Calculated properties

Ge<sub>4</sub>Sn<sub>2</sub>STe<sub>5</sub> in Cm, No. 8 / DFT (LDA) (remark: doubtful: the cells may differ in a second way, such as a distortion that only some of them made, so their differences needn't come from the stated change) / electron effective mass 0.21 m_e
B<sub>2</sub>NP in Pmn2<sub>1</sub>, No. 31 / DFT-PBEsol (remark: doubtful: the gap is so narrow that the bands may be inverted) / electron effective mass 0.68 m_e
FrLiAg<sub>2</sub>S<sub>2</sub> in C2/m, No. 12 / WC (remark: doubtful) / electron effective mass 0.53 m_e
RbTlIn<sub>2</sub>I<sub>4</sub> in P2/m, No. 10 / DFT-PBEsol (remark: doubtful) / electron effective mass 0.30 m_e
CaBi<sub>2</sub>S<sub>4</sub> in R-3m, No. 166 / HISS / electron effective mass 0.32 m_e
MgAg<sub>2</sub>I<sub>4</sub> in I-42m, No. 121 / GFN1-xTB (tight binding) / electron effective mass 0.51 m_e
CsRbK4Br6 in C2/m / EV93 / electron effective mass 0.42 m_e
Zr<sub>4</sub>Au<sub>4</sub>AlGa<sub>3</sub> in P-43m, No. 215 / r²SCAN+D3(BJ)-ATM / electron effective mass 0.44 m_e
AgSCO<sub>3</sub>F<sub>3</sub> in R-3, No. 148, freestanding sheet, 2 ML / rev-vdW-DF2 / electron effective mass 0.82 m_e
Cd3Zn2S2Se3 in R3m / HSEsol / electron effective mass 0.13 m_e
CoSeBr in C2/m, No. 12 / rVV10 (remark: doubtful) / electron effective mass 0.47 m_e
CaLaAsSe in R3m, No. 160 / DFT-PBEsol / electron effective mass 0.31 m_e
Ca2MnBr6 in C2/m, sheet, 2 layers / SCAN / electron effective mass 1.49 m_e
HfSe<sub>2</sub> in C2/m, No. 12 / GLLB-SC (remark: doubtful) / electron effective mass 0.46 m_e
BaIn<sub>2</sub>Te<sub>4</sub> in P4/nbm, No. 125 / r²SCAN+D3(BJ)-ATM (remark: doubtful) / electron effective mass 0.27 m_e
Na<sub>2</sub>Sb<sub>2</sub>Se<sub>3</sub>S in Pm, No. 6 / DFT-PBEsol / electron effective mass 0.18 m_e
SnGeSiO<sub>6</sub> in P312, No. 149 / DFT-PBEsol / electron effective mass 0.25 m_e
Sr<sub>2</sub>GeS<sub>4</sub> in Fddd, No. 70 / DFT-PBEsol / electron effective mass 0.61 m_e
Ta<sub>3</sub>NbO<sub>10</sub> in Pm, No. 6 / BLYP (remark: doubtful) / electron effective mass 0.78 m_e
Pb<sub>5</sub>SnSe<sub>4</sub>S<sub>2</sub> in P2/m, No. 10 / DFT-r2SCAN (remark: doubtful) / electron effective mass 0.15 m_e
Hg2Zn2S3Se in Cm / DFT-PBEsol / electron effective mass 0.06 m_e
LaTl5S4 in C2/m / DFT-PBEsol / electron effective mass 0.32 m_e
CdIn<sub>4</sub>P<sub>4</sub>Se in R3m, No. 160 / DFT-PBEsol / electron effective mass 0.04 m_e
GeGaF<sub>5</sub> in C2/c, No. 15 / DFT-r2SCAN / electron effective mass 1.41 m_e
3R-Lu<sub>2</sub>CCl<sub>2</sub>, freestanding sheet, 2 ML / DFT (LDA) / electron effective mass 0.29 m_e
ZrMoO<sub>4</sub> in I4<sub>1</sub>/amd, No. 141 / TM / electron effective mass 0.87 m_e
InGaB<sub>2</sub>As<sub>4</sub> in P1, No. 1 / r²SCAN+rVV10 / electron effective mass 0.21 m_e
Sn<sub>2</sub>Si<sub>3</sub>GeSe<sub>12</sub> in P1, No. 1 / DFT-PBEsol / electron effective mass 0.31 m_e
Y<sub>2</sub>CBr<sub>2</sub> in R-3m, No. 166, freestanding sheet, layer count 1 / r²SCAN+D3(BJ) / electron effective mass 0.37 m_e
NaBaHgBi in F-43m, No. 216 / DFT-HSE06 (remark: doubtful) / electron effective mass 0.42 m_e
CsBeCl<sub>3</sub> in C2/m, No. 12 / TASK / electron effective mass 0.97 m_e
KRb3Sn2Zn2 in Pm / DFT-r2SCAN / electron effective mass 0.93 m_e